Computed values

compound & system & functional & remark & initial-state Ga 1s binding-energy shift (relative to its element's mean in the defect-free film) [eV] & initial-state Ga 1s binding-energy shift (relative to the same atom without the defect) [eV] \\
\hline
a-InGaZnO$_4$ at a low density of 5.53 g/cm³ & Ga atom (bonded to 4 O; 2.49 Å from the defect) at interstitial H (charge +1; as a hydroxyl; nearest metals Ga at 2.4 Å, Ga at 2.5 Å, In at 2.7 Å, Ga at 2.8 Å and In at 3.5 Å) & r2SCAN & not checked against measurements; a learned potential made the glass; without the cell's charged background, about 0.2 eV higher per unit of positive charge; with the core hole its sign may differ & 0.14 & 0.19 \\
a-In–Ga–Zn–O with cation ratio In:Ga:Zn = 1:3:2 & Ga atom (bonded to 4 O; 3.59 Å from the defect) at interstitial H (charge -1; as H on metal; nearest metals In at 1.8 Å, Zn at 2.0 Å, In at 2.8 Å, Ga at 2.9 Å and Zn at 3.2 Å) & r2SCAN & not checked against measurements; a learned potential made the glass; usually not the lowest form at this charge; without the cell's charged background, about 0.2 eV higher per unit of positive charge; with the core hole its sign may differ & -0.16 & 0.04 \\
amorphous Ga2O3 & Ga atom (bonded to 4 O; to 5 O without the defect; 2.85 Å from the defect) at interstitial H (charge -1; as H on metal; nearest metals Ga at 1.6 Å, Ga at 1.9 Å, Ga at 2.8 Å, Ga at 2.9 Å and Ga at 2.9 Å) & r2SCAN & not checked against measurements; a learned potential made the glass; usually not the lowest form at this charge; without the cell's charged background, about 0.2 eV higher per unit of positive charge; with the core hole its sign may differ & -0.09 & 0.22 \\